Calculated properties

With PET-OMAD-S (machine-learned potential), we obtain for indium gallium antimonide (In4GaSb5) in #44 (+2.4% (001) biaxial strain) a cell volume per atom of 33.9 Å3/atom.
Calculations on lead tin zinc sulfide (PbSn2ZnS4) in #8 with r2SCAN+SOC yield a cell volume per atom of 25.8 Å3/atom.
Calculations on the Pt-Rh-Au compound PtRh4Au4 in #139 with PET-OMat-S (machine-learned potential) yield a cell volume per atom of 15.9 Å3/atom.
With hybrid DFT (HSE06), we obtain for SrPbNb2O8 in C2/m a cell volume per atom of 17.3 Å3/atom.
Calculations on MgBeSi2As4 in I-4 with hybrid DFT (HSE06) yield a cell volume per atom of 21.1 Å3/atom.
Calculations on RuLaGeSi2 in #42 with DFT-PBEsol yield a cell volume per atom of 18.3 Å3/atom.
Calculations on the Mn-Ga compound MnGa in #198 (at a pressure of 10 GPa) with SOGGA yield a cell volume per atom of 12.1 Å3/atom.
Calculations on the Au-Cu-Sn compound AuCuSn in #44 with hybrid DFT (HSE06) yield a cell volume per atom of 19.2 Å3/atom.
With DFT (r2SCAN), we obtain for MnNi2 in C2/m (remark: not the ground state) a cell volume per atom of 11.6 Å3/atom.
With DFT (r2SCAN), we obtain for strontium calcium bismuth sulfide (Sr2Ca2Bi2S) in #139 (-3% [001] uniaxial strain) a cell volume per atom of 33.3 Å3/atom.
Calculations on Nb5Ga in Cmmm with DFT (r2SCAN) yield a cell volume per atom of 17.5 Å3/atom.
With hybrid DFT (HSE06), we obtain for barium chromium sulfide (Ba3Cr2S6) in #139 a cell volume per atom of 25.3 Å3/atom.